crystal; space group; method; atomic volume [Å³/atom]
Hf2CN; No. 123; PBE; 12.1